DFT results

Calculations on Al$_{2}$GaInSb$_{4}$ (Pmm2) with PET-OMAD-S (machine-learned potential) yield a VRH shear modulus G of 24.74 GPa and an E$_{VRH}$ of 63.35 GPa.

Calculations on Zn$_{2}$PCl (P3m1) with DFT-LDA yield an average volume per atom of 21.0 Å3/atom.

Calculations on WNBr (Cmmm) with DFT (PBE) yield a ρ of 9.204 g/cm³, a mean NN distance of 2.211 Å, a lattice parameter along the a axis of 6.691 Å, a unit-cell parameter b of 9.681 Å, a unit-cell edge length c of 3.095 Å and an avg. 1NN shell distance (W site) of 2.034 Å.

With LAK, we obtain for Sn$_{2}$TeO$_{5}$ (C2/c) (remark: doubtful: it includes the strain energy of another functional's geometry) a formation energy of -1.28 eV/atom.